First-principles data

InGaZnO4 in the amorphous phase, In atom (bonded to 5 O; 3.01 Å from the defect) at an O vacancy (charge 0; the missing O was bonded to 1 In and 2 Ga; nearest metals Ga at 1.9 Å, In at 2.2 Å, Ga at 3.0 Å, In at 3.0 Å and Zn at 3.5 Å) | DFT (r2SCAN) (remark: such values missed their lab check, which had only other elements; a learned potential made the glass; includes a lasting rearrangement of the glass) | nuclear quadrupole interaction constant C_Q(¹¹⁵In): -83 MHz | η (EFG): 0.55
amorphous oxide of In and Ga in the atomic ratio 3:1, In atom (bonded to 6 O; 3.78 Å from the defect) at an O vacancy holding one H (charge -1; as H on metal; the missing O was bonded to 3 In and 1 Ga; nearest metals In at 2.0 Å, Ga at 2.1 Å, In at 2.5 Å, In at 3.3 Å and In at 3.6 Å) | LAK on r2SCAN geometries (remark: such values missed their lab check, which had only other elements; a learned potential made the glass; it may ionize in a larger cell; metals trap two of the electrons, and in HSE06 such forms are almost never as stable as charge +1; includes a lasting rearrangement of the glass) | nuclear quadrupole interaction constant C_Q(¹¹⁵In): 73 MHz